Simulation summary

| Crystal | Symmetry | System | Theory | Remark | Result |
|---|---|---|---|---|---|
| Mo1 Pt1 | Pmma | - | HSE12s | - | N(E) within ~0.2 eV of E_F 0.391 states/eV per atom; avg. Fermi velocity v_F 5.989 10⁵ m/s |
| Cu1 Nb4 Sc1 | P4/mmm | - | MS0 | - | N(E) within ~0.2 eV of E_F 0.982 states/eV per atom |
| W2TiCr3 | Amm2 | - | r2SCAN meta-GGA | - | N(E) within ~0.2 eV of E_F 0.534 states/eV per atom |
| VCu2 | Immm | on the lattice of VNi2 | HSE06 hybrid DFT | - | N(E) within ~0.2 eV of E_F 0.396 states/eV per atom; avg. Fermi velocity v_F 4.070 10⁵ m/s |
| Al2 Ga1 In1 N3 P1 | Pm | - | DFT (PBEsol) | - | N(E) within ~0.2 eV of E_F 0.061 states/eV per atom |
| ScGa2 | P6/mmm | - | HSE06 hybrid DFT | - | N(E) within ~0.2 eV of E_F 0.340 states/eV per atom; avg. Fermi velocity v_F 6.224 10⁵ m/s |
| C1 Ge3 Si2 | Cm | - | HSE12s | - | N(E) within ~0.2 eV of E_F 0.035 states/eV per atom |
| Ir1 Mg1 P1 | P-6m2 | - | DFT-LDA | - | N(E) within ~0.2 eV of E_F 0.452 states/eV per atom |
| Al1 C1 V2 | R-3m | - | r2SCAN+SOC | - | N(E) within ~0.2 eV of E_F 0.856 states/eV per atom; avg. Fermi velocity v_F 2.485 10⁵ m/s |
| LaYAl2In2 | P-3m1 | - | HSE06 hybrid DFT | - | N(E) within ~0.2 eV of E_F 0.398 states/eV per atom |
| Rh5 Ti1 | Cmmm | under uniaxial strain of +2% in the [001] direction, other dimensions fixed | HSE06 hybrid DFT | - | N(E) within ~0.2 eV of E_F 0.666 states/eV per atom; strain energy per atom 6.843 meV per atom; stress along the uniaxial loading direction (positive for tension) 7.804 GPa |
| Ba1 Ga2 Si2 | P-3m1 | - | SCAN+rVV10 | - | N(E) within ~0.2 eV of E_F 0.189 states/eV per atom |
| In1 Pd1 Ti6 | Pm-3 | - | LAK | doubtful: the average over energy may be far from the value at the Fermi level itself, and can even change the other way | N(E) within ~0.2 eV of E_F 1.076 states/eV per atom |
| MgAg2PbS4 | P-42m | - | mBEEF | - | N(E) within ~0.2 eV of E_F 0.168 states/eV per atom |
| Ga1 Ni2 Sc3 | P4/mmm | - | HISS | - | N(E) within ~0.2 eV of E_F 0.408 states/eV per atom |
| Hf2InN | P63/mmc | +3% biaxial strain in the (11-20) plane, other dimensions held | MS-B86bl | - | N(E) within ~0.2 eV of E_F 0.371 states/eV per atom; strain energy per atom 30.05 meV per atom; mean in-plane normal stress in the tension-positive convention 9.229 GPa |
| In2 Mg6 Ru1 | P-62m | - | vdW-DF-cx | - | N(E) within ~0.2 eV of E_F 0.507 states/eV per atom |
| Al2 Cu1 W1 | P4/mmm | - | DFT-LDA | - | N(E) within ~0.2 eV of E_F 0.469 states/eV per atom |
| Mg1 Pd3 Sc2 | P4/mmm | - | r2SCAN meta-GGA | - | N(E) within ~0.2 eV of E_F 0.504 states/eV per atom; direction-averaged ω_p 6.070 eV; Drude plasma frequency for light polarized in the basal plane 5.842 eV; Drude plasma frequency for light polarized along c 6.502 eV; orientation-averaged ρλ product 9.413 10⁻¹⁶ Ω m²; basal-plane ρλ 10.42 10⁻¹⁶ Ω m² |
| Pt1 Si2 | Fm-3m | - | GAM | - | N(E) within ~0.2 eV of E_F 0.280 states/eV per atom; avg. Fermi velocity v_F 6.777 10⁵ m/s |
| C1 Ca1 N1 Ni1 | P4/nmm | - | SCAN | - | N(E) within ~0.2 eV of E_F 0.305 states/eV per atom |
| B1 Pd2 | Pnnm | +1% axial strain in the [001] direction | MN15-L | - | N(E) within ~0.2 eV of E_F 0.256 states/eV per atom |
| Al5 Ge3 | P1 | - | r2SCAN meta-GGA | doubtful: it relaxed to a cell whose proportions differ from the given one's by over 8% | N(E) within ~0.2 eV of E_F 0.216 states/eV per atom; shear modulus (VRH average) 29.32 GPa; aggregate Young's modulus Y (VRH) 75.22 GPa; ν_H 0.283; aggregate compressional wave velocity V_P 5.239 km/s; v_t (polycrystal) 2.884 km/s |
| Mg3 Ru1 Ti2 | P4/mmm | in the Mg3Sc2Ru lattice | DFT (PBEsol) | - | N(E) within ~0.2 eV of E_F 1.092 states/eV per atom; direction-averaged ω_p 3.092 eV; Drude plasma frequency for light polarized in the basal plane 3.320 eV; Drude plasma frequency for light polarized along c 2.578 eV; orientation-averaged ρλ product 15.60 10⁻¹⁶ Ω m²; basal-plane ρλ 13.93 10⁻¹⁶ Ω m² |